When the (110) surface of Ga3PAs2 (C2221) (15.9 Å film) is calculated with HSE06, the computed smallest direct gap is 1.711 eV. We ran HSE06 on the (0 1 0) surface plane of BiAs3Se6 (No. 11) (3.8 Å thick film) and found that its computed smallest direct gap is 2.191 eV. We ran PBEsol on the (1 1 0) surface plane of K3BAs2 (No. 15) (12.6 Å thick film) and found that its computed smallest direct gap is 1.430 eV. We ran PBEsol on a film, in (100) orientation, of Na3H2I (around 9 Å in thickness, indices relative to the ordered structure's axes) and found that its computed smallest direct gap is 3.630 eV.